First-principles data

| compound | space group | method | magnetization M [μB per atom] |
|---|---|---|---|
| β-gallium oxide hydroxide | - | r2SCAN+rVV10 | 0.00 |
| Sn2Os | I4/mcm | r2SCAN | 0.00 |
| In2AuLi2 | I41/amd | r2SCAN | 0.00 |
| Pb(SCN)Cl | Pnma | r2SCAN+rVV10 | 0.00 |
| SnBeK2S4 | I-42m | r2SCAN+rVV10 | 0.00 |
| Pt2KGe2 | I4/mmm | PBE | 0.00 |
| hexagonal zirconium monophosphide | - | r2SCAN | 0.00 |
| WTiNa2O6 | P21/c | r2SCAN | 0.00 |
| LiInSn4 | P4/mmm | r2SCAN | 0.00 |
| Rb3AgPdO4 | C2/m | r2SCAN | 0.00 |
| Zr6RuPbSe | P-6 | PBEsol | 0.00 |
| Ga7Cu3S12 | P-4 | HSE06+D3 | 0.00 |
| BaMo2As2 | Amm2 | r2SCAN+rVV10 | 0.00 |
| molybdenum borosilicide T2 phase | - | r2SCAN | 0.00 |
| Sr2GeSe4 | P21 | r2SCAN+rVV10 | 0.00 |
| LiI·H2O | Pmma | r2SCAN+rVV10 | 0.00 |